Calculated properties

Task: estimate the r²SCAN result for NbMoN2 in P3m1 (+0.75% shear strain between [1-100] and [0001]).
Answer: mean distance to the nearest neighbour 2.175 Å, shortest distance from Nb to its first shell of neighbours 2.187 Å and longest distance from Nb to its first shell of neighbours 2.283 Å

Task: estimate the GGA-PBEsol result for WO3 in P2_1/c, #14 (remark: doubtful).
Answer: mean distance to the nearest neighbour 1.791 Å

Task: estimate the LDA result for Sn4S7Se in R3m (-2.4% biaxial strain in the (10-10) plane, other dimensions held).
Answer: mean distance to the nearest neighbour 2.547 Å, shortest distance from S to its first shell of neighbours 2.530 Å and longest distance from S to its first shell of neighbours 2.561 Å

Task: estimate the r2SCAN+D3(BJ) result for SiI3 in C2/m, #12 (in the SiBr3 lattice).
Answer: mean distance to the nearest neighbour 2.383 Å and mean distance from the I site to its first shell of neighbours 2.411 Å

Task: estimate the GGA-PBE result for TlIn3SbBi3 in Amm2, #38 ((001) in-plane biaxial strain of +3%, no out-of-plane cell relaxation).
Answer: mean distance to the nearest neighbour 3.194 Å, shortest distance from Sb to its first shell of neighbours 3.252 Å and longest distance from Sb to its first shell of neighbours 4.037 Å

Task: estimate the GGA-PBEsol result for CaCd4La in F-43m (on the lattice of BaCd4La).
Answer: mean distance to the nearest neighbour 3.215 Å and mean distance from the Ca site to its 16 nearest neighbours 3.614 Å

Q: What does GGA-PBEsol give for SnSe2 in Fd-3m, #227 (in the SnS2 lattice)?
A: The mean distance to the nearest neighbour is 2.666 Å and the mean distance from the Se site to its 3 nearest neighbours is 2.666 Å.

Task: estimate the GGA-PBE result for VMnP in P4/nmm (+3% biaxial strain in the (110) plane, other dimensions held) (remark: doubtful).
Answer: mean distance to the nearest neighbour 2.420 Å, shortest distance from V to its first shell of neighbours 2.478 Å and longest distance from V to its first shell of neighbours 2.772 Å